{"formula": "GaGeSe", "sg": "R-3m, rhombohedral", "xc": "an independent-particle absorption spectrum (r2SCAN+D4, shifted to HSE06's gap)", "calculated offset of the absorption edge above E_g [eV]": 0.12, "Δn at 589 nm": 0.022, "refractive index n (λ = 589 nm)": 3.31}
{"formula": "TiZnSb2", "sg": "I-42d", "case": "gap: own, wavelength: 589, thickness: 500", "xc": "DFT (r2SCAN)", "calculated offset of the absorption edge above E_g [eV]": 0.37, "refractive index n (λ = 589 nm)": 4.48, "Δn at 589 nm": 0.099}
{"formula": "Hf2TiNb3O9N3", "sg": "P21", "case": "gap: HSE06, wavelength: 589, thickness: 500", "xc": "an independent-particle absorption spectrum (r2SCAN, shifted to HSE06's gap)", "calculated offset of the absorption edge above E_g [eV]": 0.01, "refractive index n (λ = 589 nm)": 2.62, "Δn at 589 nm": 0.148}
{"formula": "AlGaN₂", "sg": "Pmc2₁, orthorhombic", "case": "gap: HSE06, wavelength: 589, thickness: 500", "xc": "an independent-particle absorption spectrum (r2SCAN, shifted to HSE06's gap)", "calculated offset of the absorption edge above E_g [eV]": 0.02, "refractive index n (λ = 589 nm)": 2.15, "Δn at 589 nm": 0.034}
{"formula": "Fe₂MgO₆Pd", "sg": "R3, rhombohedral", "case": "gap: own, wavelength: 589, thickness: 200", "xc": "r2SCAN+U", "calculated offset of the absorption edge above E_g [eV]": 0.01, "calculated Kane energy parameter of the lowest vertical band-to-band transition [eV]": 0.17, "refractive index n (λ = 589 nm)": 3.54, "Δn at 589 nm": 0.411}
{"formula": "Mg₆NbO₈", "sg": "Cmmm, orthorhombic", "xc": "an independent-particle absorption spectrum (r2SCAN, shifted to G0W0's gap)", "calculated offset of the absorption edge above E_g [eV]": 2.47, "Δn at 589 nm": 0.275, "refractive index n (λ = 589 nm)": 1.90}
{"formula": "Lu₂S₄Zn", "sg": "R-3m, rhombohedral", "case": "gap: HSE06, wavelength: 400, thickness: 500", "xc": "an independent-particle absorption spectrum (r2SCAN, shifted to HSE06's gap)", "calculated offset of the absorption edge above E_g [eV]": 1.21, "refractive index n (λ = 400 nm)": 2.72, "Δn at 400 nm": 0.033}
{"formula": "Hg₃O₁₂SrTi₄", "sg": "R-3, rhombohedral", "case": "gap: HSE06, wavelength: 450, thickness: 500", "xc": "an independent-particle absorption spectrum (r2SCAN, shifted to HSE06's gap)", "calculated offset of the absorption edge above E_g [eV]": 0.16, "refractive index n (λ = 450 nm)": 2.66, "Δn at 450 nm": 0.011}
{"formula": "Si3As11", "sg": "Pm", "case": "gap: HSE06, wavelength: 589, thickness: 500", "xc": "an independent-particle absorption spectrum (r2SCAN, shifted to HSE06's gap)", "calculated offset of the absorption edge above E_g [eV]": 0.22, "refractive index n (λ = 589 nm)": 4.04, "Δn at 589 nm": 0.587}
{"formula": "KO₇Si₂Ta", "sg": "P4bm, tetragonal", "case": "gap: own, wavelength: 589, thickness: 500", "xc": "DFT (r2SCAN)", "calculated offset of the absorption edge above E_g [eV]": 0.17, "calculated Kane energy parameter of the lowest vertical band-to-band transition [eV]": 0.00, "refractive index n (λ = 589 nm)": 1.79, "Δn at 589 nm": 0.089}
{"formula": "GeO₂₀Sb₁₂", "sg": "I23, cubic", "xc": "an independent-particle absorption spectrum (r2SCAN, shifted to HSE06's gap)", "calculated offset of the absorption edge above E_g [eV]": 0.51, "Δn at 589 nm": 0.000, "refractive index n (λ = 589 nm)": 2.42}
{"formula": "mercurous molybdate (Hg₂MoO₄)", "sg": "P2₁/c, monoclinic", "xc": "an independent-particle absorption spectrum (r2SCAN, shifted to HSE06's gap)", "calculated offset of the absorption edge above E_g [eV]": 0.08, "Δn at 589 nm": 0.274, "refractive index n (λ = 589 nm)": 2.22}
{"formula": "Cu₃K₃S₂Se", "sg": "Cmcm, orthorhombic", "xc": "an independent-particle absorption spectrum (r2SCAN+rVV10, shifted to HSE06's gap)", "calculated offset of the absorption edge above E_g [eV]": 0.01, "Δn at 589 nm": 0.536, "refractive index n (λ = 589 nm)": 2.46}
{"formula": "ZnTaNbO6", "sg": "P1", "case": "gap: HSE06, wavelength: 589, thickness: 500", "xc": "an independent-particle absorption spectrum (r2SCAN, shifted to HSE06's gap)", "calculated offset of the absorption edge above E_g [eV]": 0.25, "refractive index n (λ = 589 nm)": 2.07, "Δn at 589 nm": 0.235}
{"formula": "Ta2O3Cl3", "sg": "Pmmm", "case": "gap: G0W0, wavelength: 589, thickness: 500", "xc": "an independent-particle absorption spectrum (r2SCAN, shifted to G0W0's gap)", "calculated offset of the absorption edge above E_g [eV]": 0.20, "refractive index n (λ = 589 nm)": 1.91, "Δn at 589 nm": 0.212}
{"formula": "B₃Ba₄C₉Mg₂N₉O₁₅", "sg": "R3, rhombohedral", "case": "gap: HSE06, wavelength: 589, thickness: 500", "xc": "an independent-particle absorption spectrum (r2SCAN, shifted to HSE06's gap)", "calculated offset of the absorption edge above E_g [eV]": 0.04, "refractive index n (λ = 589 nm)": 1.83, "Δn at 589 nm": 0.285}